First-principles data

We ran r²SCAN on interstitial H near the interface of amorphous SiO2 on β-Ga2O3(-201) (5.9 Å into the amorphous SiO2 from interface 2, bonded to 1 O at charge +1, bonded to 1 Si at charge -1) (remark: one site in one model; a metastable level in HSE06; includes a wider rearrangement of the stack; not converged with the cell's size; the same calculation in HSE06 missed its lab check) and found that its E(0/-1) − EV(β-Ga2O3) is 0.83 eV. When an O vacancy with 2 N in place of 2 O beside it near the interface of amorphous Al2O3 on β-Ga2O3(-201) (1.1 Å into the β-Ga2O3 from interface 1) is calculated with HISS (remark: one site in one model; a metastable level in HSE06; involves a charge at which two N have bonded as N2 or its anion; the defect moves or rebonds away from this site; includes a wider rearrangement of the stack; the same calculation in HSE06 missed its lab check), the E(+6/+5) − EV(β-Ga2O3) is 2.58 eV, the E(+5/+4) − EV(β-Ga2O3) is 2.22 eV and the E(+4/+3) − EV(β-Ga2O3) is 2.47 eV.